First-principles data

Within HSE, the (110) surface of CsHSe (P21/m) (10.8 Å film) is found to have a film thickness measured between the outermost atomic centers of 9.996 Å and a smallest interatomic separation of 1.468 Å.

MgAgZn2(100) (I-4m2) (6.1 Å film) was studied in r²SCAN (remark: doubtful: the cell's symmetry or starting geometry may have kept it from a lower structure), where its film thickness measured between the outermost atomic centers equals 4.615 Å and its smallest interatomic separation equals 2.661 Å.

Rb2CdSbH(010) (P2_1/m) (4.7 Å film) was studied in r²SCAN, where its film thickness measured between the outermost atomic centers equals 4.141 Å and its smallest interatomic separation equals 1.743 Å.

Within r²SCAN, BaTiH4(11-20) (R-3m) (8.6 Å film) is found to have a film thickness measured between the outermost atomic centers of 7.952 Å and a smallest interatomic separation of 1.859 Å.

hexagonal YH3O3(0001) (8.7 Å film) was studied in HSE, where its film thickness measured between the outermost atomic centers equals 8.538 Å and its smallest interatomic separation equals 0.959 Å.

Within r²SCAN, CaZnPH(11-20) (R-3m) (8.0 Å film) is found to have a film thickness measured between the outermost atomic centers of 6.192 Å and a smallest interatomic separation of 1.652 Å.

Within HSE, CaH2F4(010) (Fddd) (5.0 Å film) is found to have a film thickness measured between the outermost atomic centers of 3.908 Å and a smallest interatomic separation of 1.015 Å.

Within HSE, Cs2AuH5(100) (I4mm) (15.5 Å film) is found to have a film thickness measured between the outermost atomic centers of 14.65 Å and a smallest interatomic separation of 1.624 Å.

YHOS(010) (P2_1/m) (7.7 Å film) was studied in HSE, where its film thickness measured between the outermost atomic centers equals 7.522 Å and its smallest interatomic separation equals 0.958 Å.

Within r²SCAN, Ag2H2F5(100) (Immm) (7.1 Å film) is found to have a film thickness measured between the outermost atomic centers of 5.458 Å and a smallest interatomic separation of 0.988 Å.

The (11-20) face of CuH (cuprous hydride) (P6_3mc) (4.2 Å film) was studied in GGA-PBEsol, where its film thickness measured between the outermost atomic centers equals 3.310 Å and its smallest interatomic separation equals 1.678 Å.

Within r²SCAN, the (10-11) surface of BaFe2H6 (P6/mmm) (12.3 Å film) is found to have a film thickness measured between the outermost atomic centers of 11.41 Å and a smallest interatomic separation of 1.652 Å.

The (010) surface of LuH2O2Cl (P21/m) (5.2 Å film) was studied in HSE, where its film thickness measured between the outermost atomic centers equals 6.295 Å and its smallest interatomic separation equals 0.957 Å.

Within r²SCAN, La4YIn5(110) (P4/mmm) (8.1 Å film) (remark: doubtful: the cell's symmetry or starting geometry may have kept it from a lower structure) is found to have a film thickness measured between the outermost atomic centers of 5.860 Å.

The (100) surface of NaSr3Sb2H (Immm) (7.1 Å film) was studied in r²SCAN, where its film thickness measured between the outermost atomic centers equals 5.940 Å and its smallest interatomic separation equals 2.320 Å.

Within HSE, RbK2H2F(001) (I4/mmm) (8.4 Å film) is found to have a film thickness measured between the outermost atomic centers of 5.730 Å and a smallest interatomic separation of 2.801 Å.